Calculated properties

GGA-PBEsol predicts that Cs$_{2}$LiYI$_{6}$ (Fm$\bar{3}$m, #225) (uniaxially strained by +1% along [110]) has an average volume per atom of 41 Å^3/atom.